Calculated properties

| Crystal | Theory | Minimum interfacial distance [Å] | Interface dipole (ID) [eV] |
|---|---|---|---|
| P6_3/mmc MoS2(0001) with a P4_2/mnm TaO2(100) overlayer | r2SCAN+rVV10 | 3.05 | 0.297 |
| Fd-3m C(100) with a P4_2/nmc HfO2(001) overlayer, coincidence cell 4 | r2SCAN+rVV10 | 1.25 | -0.460 |